Simulation summary

compound  symmetry  case  method  remark  result
α-aluminum(III) oxide  -  Hf-La pair (Hf_{Al}–La_{Al}), charge 0, spin 1/2, about C3 symmetry, nucleus: O with 2 Al at 1.83 to 1.84 Å, 1 Hf at 2.11 Å and 1 La at 2.48 Å, 2.11 Å from the atom with the most spin, mean of 3 alike  DD-PBE0 on HSE06 geometries  -  isotropic ¹⁷O HFCC -2.16 MHz; ¹⁷O dipolar hyperfine coupling T (A∥ = a_iso + 2T) -3.69 MHz; ¹⁷O nuclear quadrupole coupling e²Qq/h -3.58 MHz; atomic spin population (Voronoi partitioning) 0.050 electrons
ordered Hf₀.₅Zr₀.₅O₂  Pc, No. 7  La-W pair (La_{Zr}–W_{Hf}), polar orthorhombic phase, Hf and Zr in alternate (001) planes, charge -2, spin 3/2, about C1 symmetry, nucleus: O with 2 Zr at 2.01 to 2.14 Å and 1 W at 2.06 Å, 2.06 Å from the atom with the most spin  DD-PBE0 on HSE06 geometries  -  isotropic ¹⁷O HFCC -3.97 MHz; ¹⁷O dipolar hyperfine coupling T (A∥ = a_iso + 2T) 2.08 MHz; atomic spin population (Voronoi partitioning) 0.112 electrons
tetragonal strontium titanium trioxide  I4/mcm, No. 140  Ni-on-Ti substitution, charge -2, spin 1, about C4h symmetry, nucleus: O with 1 Ti at 1.82 Å, 1 Ni at 2.04 Å and 4 Sr at 2.70 to 2.76 Å, 2.04 Å from the atom with the most spin, mean of 6 alike  r²SCAN on HSE06 geometries  some of the distortion may be the host's own; in a test radical the isotropic part was over 25% off the all-electron value  isotropic ¹⁷O HFCC -26.4 MHz; ¹⁷O dipolar hyperfine coupling T (A∥ = a_iso + 2T) -4.39 MHz
zircon-type hafnium(IV) silicate  -  Ni-on-Hf substitution, charge -1, spin 3/2, about Cs symmetry, nucleus: O with 1 Si at 1.62 Å and 1 Hf at 2.09 Å, 2.35 Å from the atom with the most spin  r²SCAN on HSE06 geometries  in a test radical the isotropic part was over 25% off the all-electron value  isotropic ¹⁷O HFCC -15.3 MHz; ¹⁷O dipolar hyperfine coupling T (A∥ = a_iso + 2T) -8.01 MHz
β-gallium sesquioxide  -  W-on-Ga substitution, charge +1, spin 1, on the Ga site with 6 O at a mean 2.00 Å, about C1 symmetry, nucleus: O with 2 Ga at 1.84 to 1.95 Å and 1 W at 2.04 Å, 2.04 Å from the atom with the most spin  DD-PBE0 on HSE06 geometries  -  isotropic ¹⁷O HFCC -1.74 MHz; ¹⁷O dipolar hyperfine coupling T (A∥ = a_iso + 2T) -3.82 MHz; ¹⁷O nuclear quadrupole coupling e²Qq/h 4.89 MHz; atomic spin population (Voronoi partitioning) 0.102 electrons
alpha-quartz SiO2  P3221  C on O's site next to interstitial Li, charge 0, spin 1/2, about C1 symmetry, nucleus: O with 2 Si at 1.61 to 1.62 Å, 2.81 Å from the atom with the most spin  hybrid DFT (HSE06)  -  isotropic ¹⁷O HFCC -9.82 MHz; ¹⁷O dipolar hyperfine coupling T (A∥ = a_iso + 2T) -3.82 MHz; ¹⁷O nuclear quadrupole coupling e²Qq/h -5.21 MHz; η_Q 0.18; atomic spin population (Voronoi partitioning) 0.023 electrons; spin-up minus spin-down s occupation in the atom's PAW sphere 0.001 electrons
wurtzite ZnO  P63mc  Cu on Zn's site next to S on O's site, charge 0, spin 1/2, about Cs symmetry, nucleus: O with 3 Zn at 1.94 Å and 1 Cu at 2.12 Å, 2.12 Å from the atom with the most spin  r²SCAN on HSE06 geometries  rough, as it's sensitive to the k-mesh; in a test radical the isotropic part was over 25% off the all-electron value  isotropic ¹⁷O HFCC 2.54 MHz; ¹⁷O dipolar hyperfine coupling T (A∥ = a_iso + 2T) -1.49 MHz
m-hafnium(IV) oxide  -  Ba-Ti pair (Ba_{Hf}–Ti_{Hf}), charge -1, spin 1/2, about C1 symmetry, nucleus: O with 1 O at 2.04 Å and 3 Hf at 2.11 to 2.23 Å, with the most spin  DD-PBE0 on HSE06 geometries  this charge is never the stable one  isotropic ¹⁷O HFCC -71.0 MHz; ¹⁷O dipolar hyperfine coupling T (A∥ = a_iso + 2T) -96.2 MHz; ¹⁷O nuclear quadrupole coupling e²Qq/h -8.32 MHz; atomic spin population (Voronoi partitioning) 0.585 electrons
α-quartz germanium(IV) oxide  -  Y-H pair (Y_{Ge}–Hᵢ), charge +1, spin 1/2, about C1 symmetry, nucleus: O with 1 Ge at 1.79 Å and 1 Y at 3.03 Å, with the most spin  DD-PBE0 on HSE06 geometries  a lower, rearranged state exists  isotropic ¹⁷O HFCC -44.0 MHz; ¹⁷O dipolar hyperfine coupling T (A∥ = a_iso + 2T) -139 MHz; ¹⁷O nuclear quadrupole coupling e²Qq/h -14.8 MHz; atomic spin population (Voronoi partitioning) 0.969 electrons
monoclinic zirconium(IV) oxide  -  Pt-on-Zr substitution, charge -1, spin 1/2, about C1 symmetry, nucleus: O with 1 Pt at 1.99 Å and 2 Zr at 2.06 to 2.09 Å, 1.99 Å from the atom with the most spin  r²SCAN on HSE06 geometries  this charge is never the stable one; in a test radical the isotropic part was over 25% off the all-electron value  isotropic ¹⁷O HFCC -6.64 MHz; ¹⁷O dipolar hyperfine coupling T (A∥ = a_iso + 2T) -2.23 MHz
rutile SnO2  P42/mnm  Ta on Sn's site next to Zn on Sn's site, charge +1, spin 1, about C1 symmetry, nucleus: O with 2 Sn at 2.19 to 2.21 Å and 1 Zn at 2.22 Å, 2.88 Å from the atom with the most spin  r²SCAN on HSE06 geometries  in a test radical the isotropic part was over 25% off the all-electron value  isotropic ¹⁷O HFCC -48.1 MHz; ¹⁷O dipolar hyperfine coupling T (A∥ = a_iso + 2T) -59.2 MHz
rutile TiO2  P42/mnm  Ru on Ti's site, charge +1, spin 3/2, about D2h symmetry, nucleus: O with 3 Ti at 1.94 to 1.99 Å, 4.57 Å from the atom with the most spin, mean of 8 alike  hybrid DFT (HSE06)  -  isotropic ¹⁷O HFCC -0.11 MHz; ¹⁷O dipolar hyperfine coupling T (A∥ = a_iso + 2T) -0.24 MHz; atomic spin population (Voronoi partitioning) 0.003 electrons; integrated p spin density inside the atomic PAW sphere 0.002 electrons
zircon-type ZrSiO₄  -  La-H pair (La_{Zr}–Hᵢ), charge +2, spin 1, about C1 symmetry, nucleus: O with 1 Si at 1.60 Å, 1 Zr at 2.17 Å and 1 La at 2.41 Å, 2.33 Å from the atom with the most spin  PBEsol on HSE06 geometries  the defect's images may have set the spin's place  isotropic ¹⁷O HFCC -2.94 MHz; ¹⁷O dipolar hyperfine coupling T (A∥ = a_iso + 2T) -14.4 MHz; ¹⁷O nuclear quadrupole coupling e²Qq/h 4.00 MHz; atomic spin population (Voronoi partitioning) 0.175 electrons
A-type lanthanum sesquioxide  -  Ni-on-La substitution, charge +1, spin 2, about Cs symmetry, nucleus: O with 1 Ni at 1.93 Å and 3 La at 2.35 Å, 1.93 Å from the atom with the most spin  r²SCAN on HSE06 geometries  a lower, rearranged state exists; in a test radical the isotropic part was over 25% off the all-electron value  isotropic ¹⁷O HFCC -15.0 MHz; ¹⁷O dipolar hyperfine coupling T (A∥ = a_iso + 2T) -6.24 MHz
MgO  Fm-3m  Na on Mg's site next to a vacancy of Mg, charge 0, spin 3/2, about Cs symmetry, nucleus: O with 5 Mg at 2.13 to 2.22 Å, 2.9 Å from the atom with the most spin  hybrid DFT (HSE06)  -  isotropic ¹⁷O HFCC -15.1 MHz; ¹⁷O dipolar hyperfine coupling T (A∥ = a_iso + 2T) -37.9 MHz; ¹⁷O nuclear quadrupole coupling e²Qq/h -14.3 MHz; η_Q 0.01; atomic spin population (Voronoi partitioning) 0.767 electrons; spin-up minus spin-down s occupation in the atom's PAW sphere 0.011 electrons
disilicon dinitride oxide  Cmc2₁, No. 36  N-N pair (N_{O}–N_{O}), charge -1, spin 1/2, about Cs symmetry, nucleus: O with 2 Si at 1.62 Å, 5.19 Å from the atom with the most spin, mean of 2 alike  r²SCAN on HSE06 geometries  this charge is never the stable one; in a test radical the isotropic part was over 25% off the all-electron value  isotropic ¹⁷O HFCC -3.15 MHz; ¹⁷O dipolar hyperfine coupling T (A∥ = a_iso + 2T) -0.51 MHz